## Mn₆SbO₁₂ (space group R-3)
r2SCAN+U results
mean force-constant self-term for Mn: 272 N/m
mean force-constant self-term for Sb: 512 N/m
mean force-constant self-term for O: 193 N/m

## LiSrSb (space group Pnma)
r2SCAN+rVV10 results
mean force-constant self-term for Li: 37 N/m
mean force-constant self-term for Sr: 63 N/m
mean force-constant self-term for Sb: 74 N/m

## wurtzite beryllium sulphide (space group P6₃mc)
r2SCAN results
mean force-constant self-term for Be: 147 N/m
mean force-constant self-term for S: 197 N/m

## GdBi₂O₄Br (space group P4/mmm)
r2SCAN results
mean force-constant self-term for Gd: 188 N/m
mean force-constant self-term for Bi: 205 N/m
mean force-constant self-term for O: 149 N/m
mean force-constant self-term for Br: 34 N/m

## Ni2MnTi3(PO4)6 (space group R3)
r2SCAN+U results
mean force-constant self-term for Ni: 130 N/m
mean force-constant self-term for Mn: 193 N/m
mean force-constant self-term for Ti: 410 N/m
mean force-constant self-term for P: 982 N/m
mean force-constant self-term for O: 350 N/m

## Cs₂VF₄ (space group I4/mmm)
r2SCAN+U results
mean force-constant self-term for Cs: 47 N/m
mean force-constant self-term for V: 224 N/m
mean force-constant self-term for F: 73 N/m

## U₂RuC₂ (space group I4/mmm)
r2SCAN results
mean force-constant self-term for U: 236 N/m
mean force-constant self-term for Ru: 127 N/m
mean force-constant self-term for C: 139 N/m

## Ag₂BeGeO₄ (space group I-4)
r2SCAN results
mean force-constant self-term for Ag: 56 N/m
mean force-constant self-term for Be: 218 N/m
mean force-constant self-term for Ge: 556 N/m
mean force-constant self-term for O: 249 N/m

## SiPN₃ (space group Cc)
r2SCAN results
mean force-constant self-term for Si: 613 N/m
mean force-constant self-term for P: 778 N/m
mean force-constant self-term for N: 487 N/m

## SrCa₂WN₄ (space group Pbca)
r2SCAN results
mean force-constant self-term for Sr: 93 N/m
mean force-constant self-term for Ca: 124 N/m
mean force-constant self-term for W: 852 N/m
mean force-constant self-term for N: 234 N/m

## Y₂NiPdO₆ (space group P2₁/c)
r2SCAN+U results
mean force-constant self-term for Y: 209 N/m
mean force-constant self-term for Ni: 211 N/m
mean force-constant self-term for Pd: 589 N/m
mean force-constant self-term for O: 192 N/m

## BaSnSi₂O₆ (space group Cmcm)
r2SCAN results
mean force-constant self-term for Ba: 95 N/m
mean force-constant self-term for Sn: 173 N/m
mean force-constant self-term for Si: 746 N/m
mean force-constant self-term for O: 308 N/m

## K₂TlBr₃ (space group Immm)
r2SCAN+rVV10 results
mean force-constant self-term for K: 32 N/m
mean force-constant self-term for Tl: 27 N/m
mean force-constant self-term for Br: 30 N/m

## Ca₂CoSbO₆ (space group P2₁/c)
r2SCAN+U results
mean force-constant self-term for Ca: 129 N/m
mean force-constant self-term for Co: 225 N/m
mean force-constant self-term for Sb: 570 N/m
mean force-constant self-term for O: 189 N/m

## wurtzite-derived Mg₂SbN₃
r2SCAN results
mean force-constant self-term for Mg: 169 N/m
mean force-constant self-term for Sb: 493 N/m
mean force-constant self-term for N: 251 N/m

## BaCoP₂O₇ (space group P-1)
r2SCAN+U results
mean force-constant self-term for Ba: 92 N/m
mean force-constant self-term for Co: 177 N/m
mean force-constant self-term for P: 1014 N/m
mean force-constant self-term for O: 350 N/m

## CaNi₂O₃(O₂) (space group Pmmn)
r2SCAN+U results
mean force-constant self-term for Ca: 127 N/m
mean force-constant self-term for Ni: 373 N/m
mean force-constant self-term for O: 216 N/m

## BaLu₂Te₄ (space group Pnma)
r2SCAN+rVV10 results
mean force-constant self-term for Ba: 58 N/m
mean force-constant self-term for Lu: 101 N/m
mean force-constant self-term for Te: 85 N/m

## CaC₆ (space group R-3m)
r2SCAN results
mean force-constant self-term for Ca: 78 N/m
mean force-constant self-term for C: 636 N/m

## DyMoO₄F (space group P2₁/c)
r2SCAN results
mean force-constant self-term for Dy: 223 N/m
mean force-constant self-term for Mo: 946 N/m
mean force-constant self-term for O: 265 N/m
mean force-constant self-term for F: 106 N/m

## β-cadmium oxalate
r2SCAN results
mean force-constant self-term for Cd: 136 N/m
mean force-constant self-term for C: 869 N/m
mean force-constant self-term for O: 426 N/m

## phosphonium bromide (space group P4/nmm)
r2SCAN+rVV10 results
mean force-constant self-term for P: 585 N/m
mean force-constant self-term for H: 139 N/m
mean force-constant self-term for Br: 32 N/m

## orthorhombic yttrium tungstate
r2SCAN results
mean force-constant self-term for Y: 225 N/m
mean force-constant self-term for W: 1101 N/m
mean force-constant self-term for O: 281 N/m

## Ca₇H₁₂Cl₂ (space group P-6)
r2SCAN results
mean force-constant self-term for Ca: 102 N/m
mean force-constant self-term for H: 49 N/m
mean force-constant self-term for Cl: 65 N/m